Computed values

WCl* dissociation to W* and Cl* on the W(110) surface; RPBE//rev-vdW-DF2 (remark: this method puts whole depositions too far uphill); ΔrE for separately adsorbed species 0.32 eV
clean (0001) surface of ruthenium, reaction Hf(OtBu)4 → Hf(OtBu)3* + OtBu* (Hf(OtBu)4 = tetrakis(tert-butoxo)hafnium) at a full inhibitor layer of bis(dimethylamino)dimethylsilane (bound by SiMe2(NMe2)2 → SiC6H17N2* + ½ H2; 1.9 per nm²), less one molecule per cell,, surface cell area 1.57 nm²; rev-vdW-DF2//r2SCAN+rVV10 (remark: not checked against measurements; a product has no bond to the surface, and might desorb); reaction energy from the separated reactants to the adsorbed products 0.89 eV
reaction of adsorbed cyclo[C(O)CCHCH2CCHCHCH2] with adsorbed O to adsorbed cyclo[C(O)CCHCHCCHCHCH2] and OH on Rh(211); rev-vdW-DF2 (remark: not checked against measurements); ΔrE for separately adsorbed species -0.39 eV
bare Mo(110), reaction Hf(NO3)4 → HfN4O12* (scission of its N-O bond), 1.12 nm² cell; rev-vdW-DF2//r2SCAN+rVV10 (remark: not checked against measurements; other bonds change too); reaction energy from the separated reactants to the adsorbed products -9.54 eV
*CH3CH → *CH3C + *H on Al3Ta(110) (Al-terminated); RPBE//rev-vdW-DF2 (remark: not checked against measurements); ΔrE for separately adsorbed species 0.75 eV
α-cristobalite SiO2(101) with a surface Si-H density of 4.9 nm⁻², reaction Si-H* + BuSH → Si-SBu* + H2 (BuSH = butanethiol), surface cell area 1.63 nm²; HSE06-D3(BJ)//r2SCAN+rVV10 (remark: not checked against measurements); reaction energy from the separated reactants to the adsorbed products -0.84 eV; ΔE_rxn (separated reactants → separated products) -0.80 eV; by-product desorption energy 0.05 eV
bond-breaking step that turns adsorbed CH3N(CH2)CH2 into adsorbed CH3N(CH)CH2 plus hydrogen adatom on Al/Rh-terminated RhAl(110); RPBE//rev-vdW-DF2 (remark: not checked against measurements); ΔrE for separately adsorbed species -0.12 eV
clean (111) surface of copper, reaction Hf(OiPr)4 → C12H27HfO4* + H* (by C-H scission; Hf(OiPr)4 = tetraisopropoxohafnium) at a full inhibitor layer of butanethiol (bound by BuSH → C4H9S* + ½ H2; 6.1 per nm²), less one molecule per cell,, surface cell area 1.48 nm²; optB88-vdW//r2SCAN+rVV10 (remark: not checked against measurements; a surface atom is drawn up, over an unknown barrier); reaction energy from the separated reactants to the adsorbed products 0.22 eV
amorphous Si3N4 with surface densities of 4.3 NH2 and 4.3 NH per nm², reaction NH2* + HexSH → C6H13S* + NH3 (HexSH = hexanethiol), surface cell area 1.16 nm²; rev-vdW-DF2//r2SCAN+rVV10 (remark: not checked against measurements; its edge-sharing tetrahedra may be unusually reactive; one patch of a glass that a learned potential made; the gaseous product is hardly bound there; the slab has a lower form); reaction energy from the separated reactants to the adsorbed products -0.13 eV
the reaction SiF2I2* → SiFI2* + F* on Si-terminated CoSi2(111); rev-vdW-DF2 (remark: not checked against measurements); ΔrE for separately adsorbed species -0.66 eV
clean (100) surface of TiN, reaction [C5H7O2]* + HfCl4 → Cl* + [C5H7O2]HfCl3* at a full inhibitor layer of acetylacetone (enol) (bound by Hacac → C5H7O2* + ½ H2; 3.4 per nm²), surface cell area 1.78 nm²; rev-vdW-DF2//r2SCAN+rVV10 (remark: not checked against measurements; other bonds change too); reaction energy from the separated reactants to the adsorbed products 0.20 eV
reaction H2* + F* → HF* + H* on Mo/N-terminated β-Mo2N(001); RPBE//rev-vdW-DF2 (remark: not checked against measurements); ΔrE for separately adsorbed species 1.09 eV